{"compound": "Al₇BN₈", "space_group": "Cm", "system": "Re-on-Al substitution, atomically ordered alloy, substitution at the 4b Wyckoff site, 4 neighbouring N atoms, average site–N distance 1.90 Å", "method": "r2SCAN meta-GGA", "d_min(Re–N), q = +1 [Å]": 1.97, "Re displacement from the ideal lattice site, charge state +1 [Å]": 0.20, "d_min(Re–N), q = -1 [Å]": 2.07, "Re displacement from the ideal lattice site, charge state -1 [Å]": 0.31}